r2SCAN meta-GGA run on Na2InAlSn4 in P21 finished: bulk modulus K = 39 GPa
r2SCAN meta-GGA run on DyHg in No. 221 (remark: 4f moments left out) finished: magnetic moment = 0.00 μ_B/atom
r2SCAN meta-GGA run on ScMo(BO3)2 in R-3 finished: magnetic moment = 0.00 μ_B/atom
r2SCAN+rVV10 run on Si2Te3 in No. 15 finished: LTC in the direction of easiest heat flow at 300 K from the phonon Boltzmann equation at the r2SCAN level = 6.01 W/mK
r2SCAN meta-GGA run on Li2BeSi5 in P212121 finished: mass per unit volume = 2.05 g/cm³, E_hull (compound itself excluded from the hull) = 68 meV atom⁻¹, cohesive energy Ec = 3.83 eV/atom
r2SCAN+rVV10 run on CsAlBi4 in Pnma finished: magnetic moment = 0.00 μ_B/atom
r2SCANh run on BaSrZr2S6 in No. 26 (remark: without LO-TO splitting) finished: highest-frequency Γ mode without LO–TO splitting = 420 cm⁻¹
r2SCAN meta-GGA run on LiAl4O5(OH)3 in No. 6 finished: magnetic moment = 0.00 μ_B/atom
r2SCAN meta-GGA run on Pt5AsSe3 in No. 7 finished: magnetic moment = 0.00 μ_B/atom
r2SCAN meta-GGA run on Li2CaO in No. 156 finished: magnetic moment = 0.00 μ_B/atom
HSE06 with spin-orbit coupling where it matters, at 300 K run on BaSn2(OH)6 in No. 148 finished: HSE06 hole DOS mass = 1.03 m₀
r2SCAN meta-GGA run on MgHgAs8 in No. 4, temperature: 300 finished: lattice thermal conductivity κL in the c direction at 300 K from the phonon BTE with the r2SCAN functional = 0.64 W/mK
r2SCAN meta-GGA run on ScHf3B2BiS in No. 156 finished: bulk modulus K = 122 GPa
HSE06 hybrid DFT run on rutile TiO2 in P42/mnm finished: calculated band gap Eg = 3.44 eV; vs expt.: band gap = 3.0 eV (rutile)
DFT (PBEsol) run on Fe5AlS8 in No. 216 finished: atomic volume = 14.3 Å^3/atom
r2SCAN+U, at 0 K, by one route run on Bi2FeScO6 in No. 4 finished: spontaneous polarization = 80.4 μC cm⁻²